Computed values

Calculations on rhombohedral Mg9Ge2S8 [R3m, No. 160] with HSE yield a calculated min. direct gap of 1.66 eV and a calculated band-gap energy (incl. SOC) of 1.07 eV.
With r²SCAN, we obtain for L21 Co2TiGe a cell volume per atom of 12.2 Å^3/atom.
Calculations on tetragonal Nd2MgAg2 [P4/mbm, No. 127] with r²SCAN yield an elastic shear modulus of 16 GPa and a Young's modulus E of 44 GPa.
With r²SCAN, we obtain for hexagonal Zr2TcAl3 [P63/mmc, No. 194] a cell volume per atom of 17.4 Å^3/atom.
With GGA-PBEsol, we obtain for the (111) surface of orthorhombic HfZn [Cmcm, No. 63] an E_vac − E_F of 4.25 eV.
With the study of adsorption in HSE06 (starting from r2SCAN's structures), we obtain for the (102) surface of tetragonal ZnAl2SiAs4 [I-42m, No. 121] (slab: large) a H adsorption energy (HSE06) of -0.21 eV.
With r²SCAN, we obtain for the neutral Vac(C) defect in triclinic Hf2Nb5C5 [P-1, No. 2] a change in total supercell magnetisation on introducing a vacancy of 0.00 μB.
With r²SCAN, we obtain for the (0001) surface of trigonal NaTi6Ta4V3NS25 [P3, No. 143] a γ_surf of 0.06 J m-2.
With RPBE, we obtain for triclinic Rh5Bi8 [P-1, No. 2] a DFT-RPBE adsorption energy E_ads of C of 3.53 eV.
With r²SCAN, we obtain for the (010) surface of orthorhombic BaHf2N3 [Cmcm, No. 63] a γ_surf of 0.51 J m-2.
With DD-r2SCANH with r2SCAN's spin-orbit coupling, we obtain for triclinic La9Ta2PoO21 [P1, No. 1] a calculated energy gap of 2.70 eV.
Calculations on the (101) surface of orthorhombic HfIr [Cmcm, No. 63] with r²SCAN yield an E_vac − E_F of 4.06 eV.
Calculations on Li2ZnTi3O8 [P213] with GGA-PBEsol yield a formation energy of -2.73 eV/atom.
With r2SCAN+rVV10, we obtain for monoclinic B9C2N9 [Cm, No. 8] a formation energy of -1.23 eV/atom.
With r²SCAN, we obtain for monoclinic RbCuGeS3 [C2/c, No. 15] a formation energy of -0.77 eV/atom.
With HSE, we obtain for rhombohedral Zn11Ga6Ti6O32 [R-3m, No. 166] a calculated min. direct gap of 3.85 eV, a mass density of 5.44 g/cm3 and an energy relative to competing phases of 41 meV atom⁻¹.